Calculations on Cr₃Ta₄ [P6/mmm] with r2SCAN (remark: without LO-TO splitting) yield an ω_max(Γ) of 308 cm^-1.

Calculations on Cl₂InK [R3̄m] with PET-OMat-S (machine-learned potential) (remark: without LO-TO splitting) yield an ω_max(Γ) of 201 cm^-1.

With MACE-MPA-0 (machine-learned potential), we obtain for ordered Ta₀.₅Nb₀.₅W [Imm2] (remark: without LO-TO splitting) an ω_max(Γ) of 230 cm^-1.

Calculations on L12 Ni3Fe [Pm-3m] (+1.2% biaxial strain in the (001) plane) with EAM (force field) (remark: without LO-TO splitting) yield an ω_max(Γ) of 310 cm^-1.

Calculations on CNTiV [R3m] (at 2.5 GPa) with HSE06 (remark: without LO-TO splitting) yield an ω_max(Γ) of 745 cm^-1.

Calculations on AsCuNa₂Se₄ [I4̄2m] with PBEsol (remark: without LO-TO splitting) yield an ω_max(Γ) of 265 cm^-1.

Calculations on Sb₂Sn₂Te₅ [Cm] with PBEsol (remark: without LO-TO splitting) yield an ω_max(Γ) of 130 cm^-1.

With HSE03, we obtain for IrLa₂Te [R3̄m] (remark: without LO-TO splitting) an ω_max(Γ) of 152 cm^-1.

With PBEsol, we obtain for NiSiW₂ [P4/mmm] (remark: without LO-TO splitting) an ω_max(Γ) of 352 cm^-1.

Calculations on B₂W₂Zr [I4/mmm] with SevenNet-0 (machine-learned potential) (remark: without LO-TO splitting) yield an ω_max(Γ) of 521 cm^-1.

Calculations on Ba2Al [I4/mmm] with r2SCAN (remark: without LO-TO splitting) yield an ω_max(Γ) of 168 cm^-1.

Calculations on AgAu₂In₆Ni₃ [R3̄] (+1.5% biaxial strain in the (0001) plane) with PBEsol (remark: without LO-TO splitting) yield an ω_max(Γ) of 235 cm^-1.

With PBEsol, we obtain for MAX-phase AlNTi₂ (+1% uniaxial strain along [1-100]) (remark: without LO-TO splitting) an ω_max(Γ) of 618 cm^-1.

Calculations on Co₂NbRu [P4/mmm] with PET-OMat-S (machine-learned potential) (remark: without LO-TO splitting) yield an ω_max(Γ) of 230 cm^-1.

With HSE06, we obtain for Sr3InO [Pm-3m] (+1% biaxial strain in the (001) plane) (remark: without LO-TO splitting) an ω_max(Γ) of 242 cm^-1.

With PET-OMat-S (machine-learned potential), we obtain for Al₆Ga₂Ni [P6̄2m] (remark: without LO-TO splitting) an ω_max(Γ) of 313 cm^-1.